First-principles data

PBEsol on HSE06 geometries run on wurtzite AlN in P63mc, Ge on Al's site next to Ge on Al's site, charge -1, spin 1/2, about Cs symmetry, nucleus: Al with 4 N at 1.85 to 1.89 Å, 5.0 Å from the atom with the most spin (remark: this charge is never the stable one) finished: ²⁷Al quadrupolar coupling constant = 1.45 MHz, Voronoi atomic spin population ρ = 0.003 electrons